First-principles data

In₄BiSb₃S₈ [#166] by DFT-PBEsol (remark: doubtful: the cell and its end members may not have kept one structure) → mixing enthalpy with respect to R3̄m InBiS₂ and R3̄m InSbS₂ -0.530 meV atom⁻¹
In₄Bi₃SbS₈ [#166] by BEEF-vdW (remark: doubtful: it includes the strain energy of another functional's geometry) → mixing enthalpy with respect to R3̄m InBiS₂ and R3̄m InSbS₂ -0.494 meV atom⁻¹